Computed values

CaCr₆Sn (No. 139)
functional: r²SCAN
volume: 16.6 Å³ per atom

AgTaSb₂Te₆ (No. 8)
functional: r2SCAN+rVV10
volume: 29.7 Å³ per atom